{"formula": "diamond cubic Si", "sg": "Fd-3m", "case": "In_Si-Al_Si associate, charge -1, spin 1/2, about C3v symmetry, nucleus: Si with 4 Si at 2.35 to 2.36 Å, 7.92 Å from the atom with the most spin, mean of 3 alike", "xc": "r²SCAN on HSE06 geometries", "spin density integrated over the atom's Voronoi cell [electrons]": 0.014}
{"formula": "gaseous V(OH)3", "case": "name: trihydroxovanadium", "xc": "ωB97M-V without VV10//ωB97X-D3(BJ)", "molecular dipole moment [D]": 2.04}
{"formula": "BHCl2 adsorbed on Mo(111)", "xc": "RPBE//rev-vdW-DF2", "remark": "the same calculation in rev-vdW-DF2 missed its lab check on binding energies", "harmonic free energy of adsorption at 10 Pa and 200 °C [eV]": -0.39, "harmonic free energy of adsorption at 10 Pa and 300 °C [eV]": -0.13, "harmonic free energy of adsorption at 10 Pa and 400 °C [eV]": 0.12}
{"formula": "amorphous In-Zn-O with In:Zn = 2:1", "case": "O atom (bonded to 3 In and 1 Zn; 3.89 Å from the defect) at interstitial H (charge -1; as a hydroxyl; nearest metals In at 2.5 Å, Zn at 2.6 Å, In at 2.7 Å, In at 2.9 Å and In at 2.9 Å)", "xc": "HSE06 on r²SCAN geometries", "remark": "such values missed their lab check; a learned potential made the glass; it may ionize in a larger cell; metals trap two of the electrons, and in HSE06 such forms are almost never as stable as charge +1; includes a lasting rearrangement of the glass", "electric quadrupole coupling constant C_Q of the O-17 nucleus [MHz]": 3.45}